crystal	theory	remark	result
Cmc21 Ca3Ti2O7(110) on Cmcm Ta3N5(110)	r²SCAN+rVV10 with HSE06 band edges	-	valence band offset of Ca3Ti2O7 with respect to Ta3N5 -2.42 eV; conduction band offset of Ca3Ti2O7 with respect to Ta3N5 -0.622 eV
Si (111) covered by BiI3 (0001)	r²SCAN+rVV10 with HSE06 band edges	-	valence band offset of BiI3 with respect to Si -0.553 eV; conduction band offset of BiI3 with respect to Si 0.333 eV
BaBr2 (001) covered by hexagonal MoS2 (0001)	r²SCAN+rVV10 with HSE06 band edges	-	valence band offset of MoS2 with respect to BaBr2 0.673 eV; conduction band offset of MoS2 with respect to BaBr2 -3.07 eV
R-3m KNdTe2(10-14) on F-43m GaN(110)	r²SCAN+rVV10 with HSE06 band edges	4f levels left out	valence band offset of KNdTe2 with respect to GaN 1.41 eV; conduction band offset of KNdTe2 with respect to GaN -0.00430 eV